Computed values

r2SCAN meta-GGA run on Rb3KB4F16 (Pm, #6), (210) surface finished: γ_surf = 0.16 J m-2
r2SCAN+U run on Ni2Gd2O5 (P21/c, #14) finished: formation energy = -2.55 eV atom⁻¹
PET-MAD, harmonic, on a structure that the potential relaxed and DFT didn't run on Cu3GaO6 (C2/m) finished: lowest zone-center optical phonon frequency (MLIP, imaginary shown as negative) = 86 cm^-1, ML-potential frequency of the top Gamma-point phonon excluding the LO shift = 760 cm^-1, lowest vibrational wavenumber among modes that double the unit cell (machine-learned force field, negative when imaginary) = 35 cm^-1, frequency of the most unstable phonon mode with a machine-learned interatomic potential (negative, or 0 if all modes are stable) = 0 cm^-1, highest phonon wavenumber calculated with a machine-learning force field = 797 cm^-1, ⟨ωph⟩ (ML potential) = 379 cm^-1
r2SCAN meta-GGA run on CrTi3C (C2/m, #12) finished: cell volume per atom = 14.5 Å³ per atom
r2SCAN meta-GGA run on PdCu2GeO5 (Cmc21, #36) finished: cell volume per atom = 10.6 Å³ per atom
r2SCAN+rVV10 run on CeCs2F6 (C2/c, #15) finished: cell volume per atom = 18.9 Å³ per atom
r2SCAN meta-GGA run on YSc2Ge (Pnma), no spin finished: theoretical band gap = 0.00 eV
r2SCAN+U run on VZrO3 (R3c, #161) finished: max. AM spin splitting = 0.11 eV, average altermagnetic spin splitting = 0.018 eV, energy gain of the most stable altermagnetic configuration over the lowest non-altermagnetic one = 12.2 meV per magnetic atom
r2SCAN meta-GGA run on Ga3AgY4 (C2/m, #12) (remark: the magnetic order is undecided) finished: magnetic moment per atom = 0.07 Bohr magnetons per atom
r2SCAN+rVV10 run on MgBeSi2N4 (I-4) finished: theoretical density = 3.21 g cm⁻³, energy above the convex hull of competing phases = 93 meV atom⁻¹, cohesive energy Ec = 5.66 eV atom⁻¹
r2SCAN+U run on W2MnBa4LiO12 (P3m1, #156) finished: formation energy = -2.75 eV atom⁻¹
r2SCAN+U run on CoSrO2F (P21/c, #14), no spin finished: cell volume per atom = 12.6 Å³ per atom